Q: What does transition-state theory on HSE06-D3(BJ)//r2SCAN+rVV10 give for the reaction Mo(CO)6 → Mo(CO)5* + CO on noncrystalline SiO2 with a surface Si-CH3 concentration of 4.1 per nm² (1.45 nm² cell, gas at 10 Pa) (remark: not checked against measurements; may include the release of crowding strain; one patch of a glass that a learned potential made; the slab may have a lower form)?
A: The log10(k_des/s⁻¹) of the gaseous product at 250 °C is 12.7.